Calculated properties

DFT-PBEsol predicts that a neutral Zr monovacancy in Au1 Cu4 Zr1 (#216) (24-atom cell, from the pure elements) has a formation energy of 3.50 eV. DFT (r2SCAN) gives a neutral La self-interstitial in Ca1 La3 Te4 (#194) (64-atom cell, from the pure elements) (remark: doubtful) a formation energy of 2.33 eV. DFT (LDA) predicts that neutral Sb on the Cd site in Cd2 Cs1 K1 Sb2 (#164) (24-atom cell, from the pure elements) (remark: doubtful: it includes the strain energy of another functional's geometry) has a formation energy of 0.74 eV. hybrid DFT (HSE06) gives neutral S on the Au site in As1 Au1 K2 S4 (#11) (32-atom cell, from the pure elements) (remark: doubtful: it includes the strain energy of another functional's geometry) a formation energy of 1.38 eV. hybrid DFT (HSE06) gives a neutral Ba monovacancy (12-fold site) in Ba2 O5 V2 (#123) (36-atom cell, from the pure elements) (remark: doubtful: it includes the strain energy of another functional's geometry) a formation energy of -3.27 eV. SevenNet-l3i5+D3(BJ) (machine-learned potential) predicts that a neutral H monovacancy in Ca1 H6 Ir1 Na1 (#216) (72-atom cell, from the pure elements) has a formation energy of 0.77 eV. DFT (r2SCAN) gives a neutral Y monovacancy in C1 Sb2 Sc2 Y2 (#139) (35-atom cell, from the pure elements) a formation energy of 1.88 eV. PET-OMAD-S (machine-learned potential) gives a neutral Zn monovacancy (site 1 of 3) in Al1 Ge3 Sr2 Zn4 (#115) (30-atom cell, from the pure elements) a formation energy of 0.94 eV. DFT (r2SCAN) gives a neutral Co monovacancy in Al3 Co1 (#63) (24-atom cell, Al-rich) a formation energy of 0.54 eV. DFT-PBEsol gives a neutral C monovacancy (site 1 of 2) in Al3 C3 Hf4 Ti2 (#15) (24-atom cell, from the pure elements) a formation energy of 3.19 eV. BEEF-vdW gives a neutral Rh monovacancy in B1 Pt2 Rh1 (#59) (32-atom cell, from the pure elements) (remark: doubtful: it includes the strain energy of another functional's geometry) a formation energy of 0.92 eV. vdW-DF gives a neutral Pd monovacancy (8-fold site) in Hf3 Pd2 Ti1 (#99) (24-atom cell, from the pure elements) (remark: doubtful: it includes the strain energy of another functional's geometry) a formation energy of 2.18 eV. PBEsol+D3(BJ) gives the neutral H interstitial in Al2 As5 Ga4 P1 (#1) (24-atom cell, from the pure elements) (remark: doubtful: it includes the strain energy of another functional's geometry) a formation energy of 1.52 eV. hybrid DFT (HSE06) gives a neutral Ga monovacancy (site 1 of 3) in As8 Ga3 In5 (#6) (32-atom cell, from the pure elements) (remark: doubtful: it includes the strain energy of another functional's geometry) a formation energy of 4.16 eV. PET-OMat-S (machine-learned potential) gives a neutral Te monovacancy (next to 3 Hg and 1 Zn) in Hg1 S1 Te3 Zn3 (#156) (32-atom cell, from the pure elements) a formation energy of 0.86 eV. PET-OMAD-S (machine-learned potential) gives a neutral Al vacancy in Zr2Pd2Ag2InAl (P-4m2) (32-atom cell, from the pure elements) a formation energy of 2.68 eV.